{"compound": "MgCdZn2S4", "space_group": "P3m1", "system": "neutral S vacancy (next to 1 Cd and 3 Zn), 32-atom cell", "method": "HSE06@PBE", "computed widest DOS gap near the Fermi level EF [eV]": 2.192, "computed occupied-unoccupied gap [eV]": 2.192}